When TiMgCl$_{6}$ [P$\bar{3}$] is calculated with PBEsol+DMFT, the largest lasting magnetic moment of any d shell in the paramagnetic regime is 0.000 Bohr magnetons and the instantaneous d-shell moment (maximum over sites) is 1.322 Bohr magnetons. When PdPt$_{4}$MgSb [P4/mmm] (biaxially strained by +1.5% in the (001) plane) is calculated with PBEsol+DMFT, the largest lasting magnetic moment of any d shell in the paramagnetic regime is 0.020 Bohr magnetons, the instantaneous d-shell moment (maximum over sites) is 0.664 Bohr magnetons and the quasiparticle mass renormalisation is 1.005. We ran PBEsol+DMFT on RhTi$_{2}$ [I4/mmm] and found that its largest lasting magnetic moment of any d shell in the paramagnetic regime is 0.060 Bohr magnetons, its instantaneous d-shell moment (maximum over sites) is 1.623 Bohr magnetons and its quasiparticle mass renormalisation is 1.149. We ran PBEsol+DMFT on SnSiNi$_{6}$Ge$_{4}$ [P6/mmm] and found that its largest lasting magnetic moment of any d shell in the paramagnetic regime is 0.046 Bohr magnetons, its instantaneous d-shell moment (maximum over sites) is 0.984 Bohr magnetons and its quasiparticle mass renormalisation is 1.153. When Co$_{5}$Pt$_{2}$Fe$_{2}$Mn [P4/mmm] is calculated with PBEsol+DMFT, the largest lasting magnetic moment of any d shell in the paramagnetic regime is 3.520 Bohr magnetons and the instantaneous d-shell moment (maximum over sites) is 3.690 Bohr magnetons. We ran PBEsol+DMFT on MnFePtPd [Imm2] (on the lattice of MnFePtNi) and found that its largest lasting magnetic moment of any d shell in the paramagnetic regime is 3.116 Bohr magnetons and its instantaneous d-shell moment (maximum over sites) is 3.393 Bohr magnetons. When Ni$_{3}$Sb$_{2}$ [Ibam] (+2% biaxial strain parallel to (001), zero out-of-plane strain) is calculated with PBEsol+DMFT, the largest lasting magnetic moment of any d shell in the paramagnetic regime is 0.054 Bohr magnetons, the instantaneous d-shell moment (maximum over sites) is 0.982 Bohr magnetons and the quasiparticle mass renormalisation is 1.316. When Ca3NbFe2S9 [P-3m1] is calculated with PBEsol+DMFT, the largest lasting magnetic moment of any d shell in the paramagnetic regime is 2.639 Bohr magnetons and the instantaneous d-shell moment (maximum over sites) is 2.885 Bohr magnetons. When FeAl$_{5}$V$_{2}$ [Cmmm] is calculated with PBEsol+DMFT, the largest lasting magnetic moment of any d shell in the paramagnetic regime is 2.175 Bohr magnetons and the instantaneous d-shell moment (maximum over sites) is 2.495 Bohr magnetons. When Al$_{2}$RuBi$_{3}$O$_{9}$ [P$\bar{3}$m1] is calculated with PBEsol+DMFT, the largest lasting magnetic moment of any d shell in the paramagnetic regime is 0.900 Bohr magnetons and the instantaneous d-shell moment (maximum over sites) is 1.383 Bohr magnetons. When Ca2Ni6SnC [R-3m] (+2.4% biaxial strain in the (0001) plane) is calculated with PBEsol+DMFT, the largest lasting magnetic moment of any d shell in the paramagnetic regime is 0.068 Bohr magnetons, the instantaneous d-shell moment (maximum over sites) is 0.983 Bohr magnetons and the quasiparticle mass renormalisation is 1.378. We ran PBEsol+DMFT on Co$_{2}$RuGeSi$_{2}$ [Amm2] and found that its largest lasting magnetic moment of any d shell in the paramagnetic regime is 0.312 Bohr magnetons, its instantaneous d-shell moment (maximum over sites) is 1.399 Bohr magnetons and its quasiparticle mass renormalisation is 1.453. When Zr3TiCo4Ge4 [Pm] (+0.8% uniaxial strain along [100]) is calculated with PBEsol+DMFT, the largest lasting magnetic moment of any d shell in the paramagnetic regime is 0.218 Bohr magnetons, the instantaneous d-shell moment (maximum over sites) is 1.618 Bohr magnetons and the quasiparticle mass renormalisation is 1.298. When HgNiPt$_{4}$ [P4/mmm] (constrained to the Pt$_{4}$NiZn lattice) is calculated with PBEsol+DMFT, the largest lasting magnetic moment of any d shell in the paramagnetic regime is 0.320 Bohr magnetons, the instantaneous d-shell moment (maximum over sites) is 1.053 Bohr magnetons and the quasiparticle mass renormalisation is 1.283. We ran PBEsol+DMFT on ScNiNSe [P4/mmm] and found that its largest lasting magnetic moment of any d shell in the paramagnetic regime is 0.160 Bohr magnetons, its instantaneous d-shell moment (maximum over sites) is 1.016 Bohr magnetons and its quasiparticle mass renormalisation is 1.424. We ran PBEsol+DMFT on Al$_{6}$PdCo$_{5}$ [Cmmm] (uniaxial strain ∥ [010]: +1.5%) and found that its largest lasting magnetic moment of any d shell in the paramagnetic regime is 0.291 Bohr magnetons, its instantaneous d-shell moment (maximum over sites) is 1.343 Bohr magnetons and its quasiparticle mass renormalisation is 1.528. We ran PBEsol+DMFT on Li$_{2}$NiFe [P4mm] and found that its largest lasting magnetic moment of any d shell in the paramagnetic regime is 2.009 Bohr magnetons and its instantaneous d-shell moment (maximum over sites) is 2.459 Bohr magnetons. We ran PBEsol+DMFT on CoLaMg$_{2}$Ba [P4/mmm] and found that its largest lasting magnetic moment of any d shell in the paramagnetic regime is 0.102 Bohr magnetons, its instantaneous d-shell moment (maximum over sites) is 1.322 Bohr magnetons and its quasiparticle mass renormalisation is 1.121. We ran PBEsol+DMFT on Cu$_{2}$CaO$_{3}$ [Pmmn] (uniaxial strain ∥ [100]: -1.5%) and found that its largest lasting magnetic moment of any d shell in the paramagnetic regime is 0.816 Bohr magnetons and its instantaneous d-shell moment (maximum over sites) is 0.928 Bohr magnetons. We ran PBEsol+DMFT on FeSb$_{2}$O$_{6}$ [P$\bar{3}$1m] (P$\bar{3}$1m-ordered, unlike-pair fraction 67%) and found that its largest lasting magnetic moment of any d shell in the paramagnetic regime is 3.876 Bohr magnetons and its instantaneous d-shell moment (maximum over sites) is 3.894 Bohr magnetons. We ran PBEsol+DMFT on MnPtSe4 [C2/m] and found that its largest lasting magnetic moment of any d shell in the paramagnetic regime is 3.516 Bohr magnetons and its instantaneous d-shell moment (maximum over sites) is 3.713 Bohr magnetons. When Sn$_{2}$Fe$_{5}$Si [Cmmm] is calculated with PBEsol+DMFT (remark: not the ground state), the largest lasting magnetic moment of any d shell in the paramagnetic regime is 2.275 Bohr magnetons, the instantaneous d-shell moment (maximum over sites) is 2.553 Bohr magnetons and the quasiparticle mass renormalisation is 2.055. We ran PBEsol+DMFT on AlIr$_{6}$Co [P4/mmm] and found that its largest lasting magnetic moment of any d shell in the paramagnetic regime is 0.408 Bohr magnetons, its instantaneous d-shell moment (maximum over sites) is 1.546 Bohr magnetons and its quasiparticle mass renormalisation is 1.219. When VN$_{4}$ [P$\bar{1}$] is calculated with PBEsol+DMFT (remark: not the ground state), the largest lasting magnetic moment of any d shell in the paramagnetic regime is 2.534 Bohr magnetons and the instantaneous d-shell moment (maximum over sites) is 2.791 Bohr magnetons. When CoFeSi [Pnma] (biaxially strained by +1.2% in the (010) plane) is calculated with PBEsol+DMFT, the largest lasting magnetic moment of any d shell in the paramagnetic regime is 0.843 Bohr magnetons, the instantaneous d-shell moment (maximum over sites) is 1.877 Bohr magnetons and the quasiparticle mass renormalisation is 1.883. When CrSnInCl$_{6}$ [P3] ([1$\bar{1}$00], [11$\bar{2}$0] shear strain component = +1.5%) is calculated with PBEsol+DMFT, the largest lasting magnetic moment of any d shell in the paramagnetic regime is 3.035 Bohr magnetons and the instantaneous d-shell moment (maximum over sites) is 3.193 Bohr magnetons. When ordered Mg$_{0.5}$Zn$_{0.5}$CuO$_{2}$ [Pmm2] (Pmm2-ordered, unlike-pair fraction 67%) is calculated with PBEsol+DMFT, the largest lasting magnetic moment of any d shell in the paramagnetic regime is 0.927 Bohr magnetons and the instantaneous d-shell moment (maximum over sites) is 0.967 Bohr magnetons. We ran PBEsol+DMFT on CuBaSO [Pmmm] (+1.5% strain along [001], no Poisson relaxation) and found that its largest lasting magnetic moment of any d shell in the paramagnetic regime is 0.010 Bohr magnetons, its instantaneous d-shell moment (maximum over sites) is 0.358 Bohr magnetons and its quasiparticle mass renormalisation is 1.001. We ran PBEsol+DMFT on Fe$_{2}$Ca$_{2}$Ge$_{2}$N [C2/m] and found that its largest lasting magnetic moment of any d shell in the paramagnetic regime is 0.284 Bohr magnetons, its instantaneous d-shell moment (maximum over sites) is 1.817 Bohr magnetons and its quasiparticle mass renormalisation is 1.352. We ran PBEsol+DMFT on CoAg$_{4}$ [Ibam] (uniaxial strain ∥ [100]: -0.75%) and found that its largest lasting magnetic moment of any d shell in the paramagnetic regime is 1.417 Bohr magnetons, its instantaneous d-shell moment (maximum over sites) is 1.748 Bohr magnetons and its quasiparticle mass renormalisation is 5.328. We ran PBEsol+DMFT on Ga$_{2}$NiRu$_{3}$ [P$\bar{3}$m1] and found that its largest lasting magnetic moment of any d shell in the paramagnetic regime is 0.181 Bohr magnetons, its instantaneous d-shell moment (maximum over sites) is 1.524 Bohr magnetons and its quasiparticle mass renormalisation is 1.314. When Ta$_{4}$Au$_{3}$Co [P$\bar{3}$m1] is calculated with PBEsol+DMFT, the largest lasting magnetic moment of any d shell in the paramagnetic regime is 0.149 Bohr magnetons, the instantaneous d-shell moment (maximum over sites) is 1.442 Bohr magnetons and the quasiparticle mass renormalisation is 1.053.